Computed values

Task: estimate the SCAN result for Se5 Te1 Zr3 (R3, rhombohedral) (-4.5% biaxial strain in the (0001) plane).
Answer: density of states N(E) averaged over approximately E_F ± 0.2 eV 0.120 states/eV per atom

Task: estimate the HISS result for dimanganese phosphide (P6₃/mmc, hexagonal).
Answer: lowest optical-branch frequency at the BZ center (negative for an imaginary mode) 106.8 cm⁻¹

Task: estimate the r2SCAN+rVV10 result for F6 Ge1 Na1 Tl1 (F4̄3m, cubic).
Answer: cell volume per atom 15.2 A^3/atom

Task: estimate the DFT-PBEsol result for ordered In₀.₅Al₀.₅P₀.₅Sb₀.₅ (P3m1, trigonal).
Answer: elastic stiffness c44 22.61 GPa, Poisson's ratio from the Hill-averaged bulk and shear moduli 0.290, empirical-model Hv 4.323 GPa, longitudinal wave speed c_L in a polycrystal 4.645 km/s, v_t (polycrystal) 2.524 km/s and elastic-constant Debye temperature T_D 278.7 K